Calculated properties

- corundum (Al2O3), oxygen self-interstitial (O_i), charge +2, spin 1, about C1 symmetry, nucleus: O with 1 O at 1.33 Å and 1 Al at 1.87 Å, part of the defect and with the most spin: HSE06 (remark: a lower, rearranged state exists; the ground state is unsure) ¹⁷O principal hyperfine coupling constant (smallest in magnitude) 8.66 MHz, intermediate-magnitude principal value of the ¹⁷O hyperfine tensor -53.1 MHz, largest-magnitude principal value of the ¹⁷O hyperfine tensor -132 MHz, core contribution to the ¹⁷O Fermi contact term 56.7 MHz
- m-HfO2, substitutional silicon on the hafnium site paired with a vacancy on the hafnium sublattice (Si_Hf–V_Hf), charge -3, spin 1/2, about C1 symmetry, nucleus: O with 3 Hf at 2.05 to 2.15 Å, 2.56 Å from the atom with the most spin: HSE06 ¹⁷O principal hyperfine coupling constant (smallest in magnitude) -3.12 MHz, intermediate-magnitude principal value of the ¹⁷O hyperfine tensor -3.51 MHz, largest-magnitude principal value of the ¹⁷O hyperfine tensor -38.6 MHz, core contribution to the ¹⁷O Fermi contact term 9.73 MHz
- α-quartz SiO2, silicon self-interstitial (Si_i), charge +3, spin 1/2, about C1 symmetry, nucleus: O with 3 Si at 1.71 to 1.77 Å, 1.77 Å from the atom with the most spin: HSE06 (remark: this charge is never the stable one) ¹⁷O principal hyperfine coupling constant (smallest in magnitude) -66.4 MHz, intermediate-magnitude principal value of the ¹⁷O hyperfine tensor -67.0 MHz, largest-magnitude principal value of the ¹⁷O hyperfine tensor -97.6 MHz, core contribution to the ¹⁷O Fermi contact term 6.92 MHz
- HfZrO4 in Pc, C on O's site, polar orthorhombic phase, Hf and Zr in alternate (001) planes, charge +1, spin 1/2, on the O site with 2 Hf and 2 Zr at a mean 2.19 Å, about C1 symmetry, nucleus: O with 1 C at 1.43 Å, 2 Zr at 2.14 to 2.17 Å and 2 Hf at 2.72 to 2.75 Å, 1.43 Å from the atom with the most spin: HSE06 (remark: this charge is never the stable one) ¹⁷O principal hyperfine coupling constant (smallest in magnitude) 5.54 MHz, intermediate-magnitude principal value of the ¹⁷O hyperfine tensor 7.68 MHz, largest-magnitude principal value of the ¹⁷O hyperfine tensor -51.1 MHz, core contribution to the ¹⁷O Fermi contact term 14.9 MHz
- bixbyite In2O3, substitutional nitrogen on the oxygen site paired with substitutional silicon on the indium site (N_O–Si_In), charge +1, spin 1/2, on the In site with 6 O at a mean 2.19 Å, about C1 symmetry, nucleus: O with 4 In at 2.16 to 2.18 Å, 2.77 Å from the atom with the most spin: HSE06 (remark: this charge is never the stable one) ¹⁷O principal hyperfine coupling constant (smallest in magnitude) -4.02 MHz, intermediate-magnitude principal value of the ¹⁷O hyperfine tensor -4.57 MHz, largest-magnitude principal value of the ¹⁷O hyperfine tensor -18.0 MHz, core contribution to the ¹⁷O Fermi contact term 3.37 MHz
- InGaZnO4 in P2/m, no. 10, substitutional osmium on the gallium site (Os_Ga), Ga and Zn ordered in rows, charge +3, spin 1, about Cs symmetry, nucleus: O with 1 Os at 1.89 Å and 3 In at 2.30 to 2.39 Å, 1.89 Å from the atom with the most spin: HSE06 ¹⁷O principal hyperfine coupling constant (smallest in magnitude) 8.78 MHz, intermediate-magnitude principal value of the ¹⁷O hyperfine tensor -13.0 MHz, largest-magnitude principal value of the ¹⁷O hyperfine tensor -14.8 MHz, core contribution to the ¹⁷O Fermi contact term 11.2 MHz
- m-ZrO2, substitutional arsenic on the oxygen site (As_O), charge +2, spin 1/2, on the O site with 3 Zr at a mean 2.09 Å, about C1 symmetry, nucleus: O with 1 As at 1.90 Å and 3 Zr at 2.21 to 2.24 Å, 1.9 Å from the atom with the most spin: HSE06 (remark: this charge is never the stable one) ¹⁷O principal hyperfine coupling constant (smallest in magnitude) -7.33 MHz, intermediate-magnitude principal value of the ¹⁷O hyperfine tensor -9.79 MHz, largest-magnitude principal value of the ¹⁷O hyperfine tensor -38.8 MHz, core contribution to the ¹⁷O Fermi contact term 6.87 MHz
- rutile TiO2 in P42/mnm, no. 136, substitutional magnesium on the titanium site (Mg_Ti), charge -1, spin 1/2, about Cs symmetry, nucleus: O with 3 Ti at 1.93 to 1.99 Å, 2.72 Å from the atom with the most spin, mean of 2 alike: HSE06 (remark: this charge is never the stable one) ¹⁷O principal hyperfine coupling constant (smallest in magnitude) -2.07 MHz, intermediate-magnitude principal value of the ¹⁷O hyperfine tensor -2.33 MHz, largest-magnitude principal value of the ¹⁷O hyperfine tensor -18.6 MHz, core contribution to the ¹⁷O Fermi contact term 4.46 MHz
- zinc-blende InP, substitutional oxygen on the phosphorus site (O_P), charge 0, spin 1/2, about Td symmetry, nucleus: O with 4 In at 2.30 to 2.32 Å, part of the defect and with the most spin: HSE06 ¹⁷O principal hyperfine coupling constant (smallest in magnitude) -355 MHz, intermediate-magnitude principal value of the ¹⁷O hyperfine tensor -355 MHz, largest-magnitude principal value of the ¹⁷O hyperfine tensor -355 MHz, core contribution to the ¹⁷O Fermi contact term -13.9 MHz
- rock-salt MgO, vacancy on the magnesium sublattice paired with a vacancy on the magnesium sublattice (V_Mg–V_Mg), charge -2, spin 1, about D2h symmetry, nucleus: O with 4 Mg at 2.04 to 2.11 Å, with the most spin, mean of 2 alike: HSE06 ¹⁷O principal hyperfine coupling constant (smallest in magnitude) 40.0 MHz, intermediate-magnitude principal value of the ¹⁷O hyperfine tensor 40.1 MHz, largest-magnitude principal value of the ¹⁷O hyperfine tensor -144 MHz, core contribution to the ¹⁷O Fermi contact term 51.2 MHz
- wurtzite ZnO in P63mc, no. 186, substitutional nitrogen on the oxygen site paired with a vacancy on the zinc sublattice (N_O–V_Zn), charge +1, spin 1, about C1 symmetry, nucleus: O with 4 Zn at 1.93 to 1.99 Å, 3.38 Å from the atom with the most spin: HSE06 ¹⁷O principal hyperfine coupling constant (smallest in magnitude) -1.94 MHz, intermediate-magnitude principal value of the ¹⁷O hyperfine tensor -2.04 MHz, largest-magnitude principal value of the ¹⁷O hyperfine tensor -5.64 MHz, core contribution to the ¹⁷O Fermi contact term 0.86 MHz
- β-Ga2O3 in C2/m, Ge on Ga's site next to a vacancy of Ga, charge -1, spin 1/2, on the Ga site with 4 O at a mean 1.84 Å and the Ga site with 4 O at a mean 1.84 Å, about Cs symmetry, nucleus: O with 4 Ga at 1.87 to 2.12 Å, 2.56 Å from the atom with the most spin, mean of 2 alike: HSE06 (remark: this charge is never the stable one) ¹⁷O principal hyperfine coupling constant (smallest in magnitude) 0.37 MHz, intermediate-magnitude principal value of the ¹⁷O hyperfine tensor 0.60 MHz, largest-magnitude principal value of the ¹⁷O hyperfine tensor -22.0 MHz, core contribution to the ¹⁷O Fermi contact term 5.93 MHz